{"compound": "Sc₄RhPd₂Ag", "space_group": "R3̄m", "system": "(101̄0) face, 4.0 Å thin film", "method": "HSE06", "density of electronic states g(E) within roughly 0.2 eV on either side of the Fermi level [states/eV per atom]": 0.545}
{"compound": "MnAl", "space_group": "Pmma", "lab value": "MnAl (phase not stated): formation enthalpy = -43.4 kJ/mol, or -0.225 eV/atom", "method": "vdW-DF-cx", "remark": "doubtful: it includes the strain energy of another functional's geometry", "formation enthalpy [eV atom⁻¹]": -0.19}
{"compound": "beryllium diphosphide", "space_group": "P2₁/c", "system": "(001) face, 6.9 Å thin film", "method": "PET-OMAD-S (machine-learned potential)", "specific surface energy [J/m^2]": 1.14}
{"compound": "Ti₄CoAl₃", "space_group": "Cm", "system": "(010) face, 4.5 Å thin film", "method": "r2SCAN", "specific surface energy [J/m^2]": 1.78}
{"compound": "Zn₂Al₂InMnS₈", "space_group": "C2/m", "method": "r2SCAN", "atomic volume [Å³/atom]": 18.9}
{"compound": "ordered Mg₀.₅Zn₀.₅S", "space_group": "I4̄2d", "system": "(110) face, 7.8 Å thin film", "method": "HSE06", "specific surface energy [J/m^2]": 0.53}
{"compound": "BaCaLa₂Rh", "space_group": "P2/m", "system": "cadmium substituting for calcium (Cd(Ca)), 1-in-6 replacement", "method": "BEEF-vdW", "remark": "doubtful: it includes the strain energy of another functional's geometry", "substitution energy [eV]": -0.14}
{"compound": "MoPt15N32", "space_group": "R-3", "method": "BEEF-vdW", "remark": "doubtful: the moment doesn't fit the electron count, so bands are partly filled on this k-mesh", "max. atomic spin moment ms [μ_B]": 2.060}
{"compound": "Ti2WCo3Ge3", "space_group": "Amm2", "system": "(010) surface, 10.5 Å film", "method": "r2SCAN", "remark": "doubtful", "electron work function [eV]": 3.85}
{"compound": "Zr₆AgIn", "space_group": "Pm3̄", "system": "gallium substituting for indium (Ga(In)), 1-in-4 replacement", "method": "optB88-vdW", "remark": "doubtful: it includes the strain energy of another functional's geometry", "substitution energy [eV]": -0.36}
{"compound": "Zr₄NbN₄", "space_group": "I4/m", "system": "(100) face, 10.6 Å thin film", "method": "HSEsol", "density of electronic states g(E) within roughly 0.2 eV on either side of the Fermi level [states/eV per atom]": 0.261}
{"compound": "BaHOCl", "space_group": "Pnma", "system": "(010) face, 4.8 Å thin film", "method": "TASK", "valence band maximum below the vacuum level [eV]": 6.22}
{"compound": "La3NbO7", "space_group": "Cmcm", "lab value": "La3NbO7 (phase not stated): band gap = 3.9 eV (powder)", "method": "TASK", "calculated largest energy gap near the Fermi level [eV]": 3.662, "calculated E_LUMO − E_HOMO [eV]": 3.662}
{"compound": "Mo₃VTe₈", "space_group": "Pmm2", "system": "antimony substituting for tellurium (Sb(Te)) (site 2 of 4), 1-in-16 replacement", "method": "rVV10", "lattice parameter a [angstrom]": 3.621, "lattice parameter b [angstrom]": 13.77, "lattice parameter c [angstrom]": 6.295, "average distance from the dopant site to its 3 nearest neighbors [angstrom]": 2.792, "change in cell volume per atom [%]": -1.051}
{"compound": "Ba5Ta4O15", "space_group": "P-3m1", "system": "Ir substituting for Ta (3-fold site), 1 in 4", "method": "r²SCAN+rVV10", "remark": "doubtful: it includes the strain energy of another functional's geometry", "substitution energy [eV]": 8.98}
{"compound": "NbCo2Cu", "space_group": "Fm-3m", "system": "(110) surface, 6.1 Å film", "method": "PBEsol", "electron work function [eV]": 4.72}